Crystal	Symmetry	Case	Theory	Remark	Result
LaInS3	Pnma	S vacancy, site 4c at 0.35 0.25 0.51	HSE	further charges may be stable	(2+/0) transition level above the valence band 1.47 eV; (2+/0) transition level below the conduction band 0.32 eV
m-zirconia	-	silicon-for-zirconium substitution complexed with a hydrogen interstitial	HSE	-	(+/-) transition level above the valence band 3.51 eV; (+/-) transition level below the conduction band 1.70 eV
orthorhombic Ag3PS4 (silver thiophosphate)	Pmn21	sulfur vacancy defect, site multiplicity 4, Wyckoff letter b, coordinates 0.22, 0.66, 0.57	DD-RSH-CAM	further charges may be stable	(2+/+) double donor level above the valence band 0.59 eV; (2+/+) double donor level below the conduction band 2.08 eV; (+/0) donor level above the valence band 0.66 eV; (+/0) donor level below the conduction band 2.01 eV
monoclinic indium aluminum arsenide InAl2As3	Cc	tin-for-indium substitution	HSE	-	(+/0) donor level above the valence band 1.84 eV; (+/0) donor level below the conduction band 0.20 eV; (0/-) acceptor level above the valence band 2.01 eV; (0/-) acceptor level below the conduction band 0.03 eV
orthorhombic HfO2 (hafnium oxide)	Pca21	indium-for-hafnium substitution	HSE	some electrons of In_Hf(-3) may be the host's own; the host may rearrange around In_Hf(-3)	(-/3-) transition level above the valence band 5.64 eV; (-/3-) transition level below the conduction band 0.44 eV
LaVO4	P21/c	Cr on V's site	r²SCAN with HSE06 band edges	Its formation energy is below zero at every Fermi level, so either the crystal takes up this defect in bulk, or a competing phase that would limit it isn't listed	(+/0) donor level above the valence band 2.85 eV; (+/0) donor level below the conduction band 2.30 eV; (0/-) acceptor level above the valence band 3.44 eV; (0/-) acceptor level below the conduction band 1.72 eV
hexagonal gallium nitride	-	arsenic-for-nitrogen substitution complexed with a calcium-for-gallium substitution	r²SCAN	As_N–Ca_Ga(+4) can rearrange into a lower defect; As_N–Ca_Ga(+4) may not be converged; As_N–Ca_Ga can rearrange into a lower defect; the host may rearrange around As_N–Ca_Ga(+4)	(4+/3+) transition level above the valence band -0.36 eV
monoclinic Ba2P2Se6 (barium hexaselenohypodiphosphate)	P21/c	chlorine-for-selenium substitution, crystallographic site 4e, x/a = 0.15, y/b = 0.2, z/c = 0.96	DD-RSH-CAM	further charges may be stable	(+/-) transition level above the valence band 1.79 eV; (+/-) transition level below the conduction band 1.82 eV
orthorhombic CdSbS2Cl	Pnma	indium-for-cadmium substitution	HSE	-	(+/-) transition level above the valence band 2.19 eV; (+/-) transition level below the conduction band 0.22 eV
rhombohedral SbI3	R-3	Te on I's site	HSE	further charges may be stable	(3+/+) transition level above the valence band 0.33 eV; (3+/+) transition level below the conduction band 2.28 eV; (+/-) transition level above the valence band 0.49 eV; (+/-) transition level below the conduction band 2.13 eV
SrSn3S4	Pm	Li on Sr's site	r²SCAN+rVV10 with HSE06 band edges	-	(0/-) acceptor level above the valence band 0.01 eV; (0/-) acceptor level below the conduction band 1.08 eV
rhombohedral ZnInGaO4 (indium gallium zinc oxide)	R3m	germanium-for-indium substitution	DD-RSH-CAM	-	(+/0) donor level above the valence band 4.44 eV; (+/0) donor level below the conduction band 0.03 eV
diamond cubic silicon	Fd-3m	gold on a lattice site complexed with carbon on a lattice site	r²SCAN	-	(+/0) donor level above the valence band 0.10 eV; (0/-) acceptor level above the valence band 0.42 eV
tetragonal CuGa3As2Te2	P-4m2	tellurium on the arsenic site	r²SCAN+rVV10 with HSE06 band edges	-	(+/0) donor level above the valence band 0.92 eV; (+/0) donor level below the conduction band 0.01 eV
monoclinic Cu2MgSiSeS3	Cm	nitrogen-for-selenium substitution	HSE	further charges may be stable	(0/-) acceptor level above the valence band 0.47 eV; (0/-) acceptor level below the conduction band 2.22 eV
monoclinic calcium niobium oxide Ca4Nb2O9	P21/c	oxygen vacancy defect, crystallographic site 4e, x/a = 0.15, y/b = 0.67, z/c = 0.6	DD-RSH-CAM	further charges may be stable; By its imaginary polar vibration the perfect crystal would distort at 0 K, and these numbers are for the undistorted form	(2+/+) double donor level above the valence band 4.74 eV; (2+/+) double donor level below the conduction band 1.12 eV